Computed values

[DFT-HSE06] near-interfacial H_i defect in an a-HfO2/a-SiO2 stack, 5.5 Å into the amorphous HfO2 from interface 2, bonded to 1 O at charge +2, bonded to 3 Hf at charge -1 (remark: one site in one model; this method missed its lab check): Fermi level above the amorphous HfO2 VBM at which charge states +1 and -1 have equal formation energy = 3.99 eV, (+1/-1) charge transition level below the CBM of amorphous HfO2 = 1.57 eV, Fermi level above the amorphous SiO2 VBM at which charge states +1 and -1 have equal formation energy = 4.54 eV, (+1/-1) charge transition level below the CBM of amorphous SiO2 = 2.93 eV
[harmonic transition-state theory on rev-vdW-DF2] the reaction RuF* → Ru* + F* on Ru(0001) precovered with 5.9 I per nm², 1.02 nm² cell (remark: this method missed its lab check on clean surfaces' barriers; the barrier may be too high, as the path starts above the reactants' lowest state): log10 kf(200 °C) in s⁻¹ = 7.3, log10 kf(300 °C) in s⁻¹ = 8.3, log10 kf(400 °C) in s⁻¹ = 9.0, log₁₀(k_−1/s⁻¹), reverse step, per site with θ = 1 for each reacting adsorbate, T = 300 °C = 8.0
[r²SCAN with half a core hole] amorphous-phase Ga2O3, O atom (neighbours Ga at 1.85 Å (which has 4 O), Ga at 1.88 Å (4 O), Ga at 1.92 Å (4 O); 2.38 Å from the defect) at an O vacancy (charge +2; the missing O was bonded to 3 Ga; nearest metals Ga at 2.4 Å, Ga at 2.4 Å, Ga at 3.0 Å, Ga at 3.2 Å and Ga at 3.5 Å), 1 eV broadening, energy scale calibrated to ZnO's measured peak (remark: such values missed their lab check; a learned potential made the glass; includes a lasting rearrangement of the glass): O K-edge absorption onset at a cross section of 0.25 Mb = 533.01 eV, O K-edge XAS centroid (528–548 eV) = 539.34 eV, O K-edge XANES peak energy (peak 1 of 3) = 535.5 eV, O K-edge photoabsorption peak location (no. 2 of 3) = 539.5 eV, photon energy at the 3rd of 3 O K-edge absorption maxima = 544.8 eV
[ωB97M-V without VV10//ωB97X-D3(BJ)] gaseous MeCp, name: methylcyclopentadienyl radical (remark: not checked against measurements): isotropic static electronic polarizability = 10.6 Å^3
[transition-state theory on r²SCAN+rVV10] OH-terminated SiO2(101) (α-cristobalite, single silanols, 4.9 OH nm⁻²), etch step (*O)2TiF2 + HF(g) + H2O(g) → (*O)TiF3 + *OH + H2O(g) (HF breaking the Ti-O back bond, with H2O as the proton's relay; once the site has reacted with 1 HF; Ti in place of the reacting Si atom; the site also has a dative bond to *OH), 1.63 nm² cell (remark: this method missed its lab check on barriers; the products lie above the transition state): log10 of the rate constant in s⁻¹ for passage from the adsorbed state through the TS at 25 °C = 1.8, log10 of the rate constant in s⁻¹ for passage from the adsorbed state through the TS at 250 °C = 7.0, log10 of the rate constant in s⁻¹ for passage from the adsorbed state through the TS at 600 °C = 9.8
[PBE0-D3(BJ)//ωB97X-D3(BJ)] gas-phase dissociative ionization e⁻ + Se(SiMe3) → Se⁺ + SiMe3 + 2 e⁻ (remark: not checked against measurements): thermochemical reaction threshold ΔE(0 K) = 13.17 eV
[ωB97M-V/SMD//B3LYP-D4] HF2⁻-mediated Al–O bond scission in the Al2O3 model cluster AlF2(H2O)-OAl(OH)2(H2O) in water, 3 further explicit waters, etchant at 1 mol/L, a path on which the metal first binds the new group (remark: this method missed its lab check; the metal has fewer neighbors than in many solids, so may react far more easily than its film; the metal may hold too few waters; ωB97M-V's barriers on metals are below measured ones; forms with a further bridge, which can be much lower, were left out): largest free energy barrier at 25 °C measured from the reactants or any preceding minimum = 28.9 kJ/mol, log10 of the pseudo-first-order Eyring rate constant per bond in s⁻¹ at 25 °C and 1 mol/L etchant = 7.7
[DFT-PBEsol] C solute at the CSL-matched Cu(111)‖Ti(0001) interface, one solute atom per 0.66 nm², matched at 4:3 surface cells, rotated by 30°, Ti strained by -0.6% and -0.6% (remark: the same calculation in r2SCAN missed its lab check; an idealized interface, with no sites tried inside the Ti; a lower, rearranged form isn't counted; the conductor would break within itself first): ΔW_sep per solute atom (Rice-Wang), solute on the Cu fracture surface, negative for embrittlement = 1.89 eV
[ωB97M-V//ωB97X-D3(BJ)] gaseous MoSF, name: fluorosulfidomolybdenum (remark: a ground state's spin is unsure): anion energy change on optimisation from the neutral molecule's geometry = -0.09 eV
[scalar-relativistic r²SCAN] isolated neutral Sr–Y atom pair, lowest electronic state found, spin-unrestricted (remark: spin-contaminated, so the true ground state's may differ): number of excess majority-spin electrons at a distance of 2.6 Å = 3, number of excess majority-spin electrons at a distance of 2.8 Å = 1, number of excess majority-spin electrons at a distance of 3 Å = 1
[r²SCAN + transition-state theory with r²SCAN vibrations] the Nb vacancy on Al-terminated D022 Al3Nb(110), ideal cut, lowest-energy termination (remark: this method missed its lab check on pure metals' adatoms; a lower path may exist; may include the magnetism of the slab's underside; uses lower magnetic states in which it wasn't relaxed; an unusually large prefactor, for which the harmonic approximation is untested): log10 of the defect diffusion coefficient in cm²/s at 300 °C perpendicular to [-110] = -38.7, base-10 logarithm of the surface mass-transport coefficient δD in cm³ s⁻¹ across [-110] at 100 °C, stoichiometric material = -97.1, base-10 logarithm of the surface mass-transport coefficient δD in cm³ s⁻¹ across [-110] at 300 °C, stoichiometric material = -64.8, base-10 logarithm of the surface mass-transport coefficient δD in cm³ s⁻¹ across [-110] at 400 °C, stoichiometric material = -55.9
[HSE06 ΔSCF on r²SCAN+rVV10 geometries] fluorinated wurtzite ZnO(10-10), with 11.9 F per nm², Cl atom (bonded to 3 Zn of the surface) of reacted MoO2Cl2 (split into ClMoO2 (on F, O and Zn) and Cl (on Zn)), coverage 0.75 per nm² (remark: not checked against measurements; the surface is metastable, as it has a lower form; other products may be lower): Cl 2p3/2 CLS vs. Mo-bonded Cl in gas-phase MoO2Cl2 = -0.48 eV
[r²SCAN on HSE06 geometries] orthorhombic Si2N2O (space group Cmc21), F-vacancy pair (F_{O}–Va_{N}), charge +1, spin 1/2, about C1 symmetry, nucleus: N with 3 Si at 1.70 to 1.71 Å, 1.7 Å from the atom with the most spin (remark: this charge is never the stable one; in a test radical the isotropic part was over 25% off the all-electron value): isotropic hyperfine parameter A_iso of ¹⁴N = 19.7 MHz, dipolar hyperfine coupling T of ¹⁴N (A∥ = A_iso + 2T) = 2.28 MHz
[ωB97X-D3(BJ)] gaseous MnH(CO)2, name: dicarbonylhydridomanganese (remark: a ground state's spin is unsure): zero-point vibrational energy (ZPVE) = 0.515 eV, lowest harmonic vibrational frequency = 62 cm-1, harmonic wavenumber of the highest-frequency mode = 2181 cm-1
[optB88-vdW//rev-vdW-DF2] CN adlayer on Si-terminated Mo5Si3(110), 1.01 nm² cell (remark: not checked against measurements; the surface itself rearranges; at best metastable in rev-vdW-DF2; may be far too high, as forms that rebuild the surface were set aside): average formation energy ΔE_form per adsorbed species at 13.9 adsorbates/nm², with gaseous CH4, NH3 and H2 as references = 2.95 eV, average formation energy ΔE_form per adsorbed species at 14.9 adsorbates/nm², with gaseous CH4, NH3 and H2 as references = 3.15 eV
[LAK on r²SCAN geometries] amorphous InGaZnO_x (In/Ga/Zn molar ratio 1/3/6), O atom (bonded to 1 Ga and 3 Zn at 1.87 to 2.14 Å), defect-free, quenched sample 2 (remark: such values missed their lab check; a learned potential made the glass): ¹⁷O QCC (C_Q) = 2.12 MHz